DFT results

With DFT-r2SCAN, we obtain for a (010) slab of Ga4GeBiAs2 (Pmm2, no. 25) (remark: on the GaAs side of (010), O next to Ga, H to As) an Ea(H2O(g) dissociative adsorption, r2SCAN) of 0.35 eV, a ΔE‡_diss(H2O*, r²SCAN) of 0.94 eV, an ETS for H2O dissociation in r2SCAN of 0.35 eV and a DFT-r2SCAN energy of side-by-side H2O dissociation products of -0.32 eV. Calculations on a (001) slab of Hf2TiOs2Au2 (I4/mmm, no. 139) with DFT-r2SCAN (remark: on (001), next to Au) yield an Ea(H2O(g) dissociative adsorption, r2SCAN) of 1.39 eV, a ΔE‡_diss(H2O*, r²SCAN) of 1.59 eV and an ETS for H2O dissociation in r2SCAN of 1.39 eV. Calculations on the (110) surface of W3Mo (Fm-3m) with DFT-r2SCAN (remark: on (110), with the saddle 0.23 eV below the gas) yield an Ea(H2O(g) dissociative adsorption, r2SCAN) of 0.00 eV. Calculations on a (001) slab of Ti2MoAu2 (I4/mmm, no. 139) with DFT-r2SCAN (remark: on (001), next to Au) yield an Ea(H2O(g) dissociative adsorption, r2SCAN) of 0.92 eV, a ΔE‡_diss(H2O*, r²SCAN) of 1.22 eV, an ETS for H2O dissociation in r2SCAN of 0.92 eV and a DFT-r2SCAN energy of side-by-side H2O dissociation products of 0.32 eV. Calculations on the (100) surface of Sc5Se6S2 (P4332) with DFT-r2SCAN (remark: on (100), with the saddle 0.45 eV below the gas) yield an Ea(H2O(g) dissociative adsorption, r2SCAN) of 0.00 eV. Calculations on a (001) slab of NdBi15SbOSe10 (Pm, no. 6) with DFT-r2SCAN (remark: on the Se side of (001), with the saddle 0.70 eV below the gas) yield an Ea(H2O(g) dissociative adsorption, r2SCAN) of 0.00 eV. With DFT-r2SCAN, we obtain for a (100) slab of Rh2Ir2Si3As (Pc, no. 7) (remark: on the Si side of (100), with the saddle 0.50 eV below the gas) an Ea(H2O(g) dissociative adsorption, r2SCAN) of 0.00 eV. With DFT-r2SCAN, we obtain for a (110) slab of body-centered cubic niobium (remark: on (110), with the saddle 0.48 eV below the gas) an Ea(H2O(g) dissociative adsorption, r2SCAN) of 0.00 eV.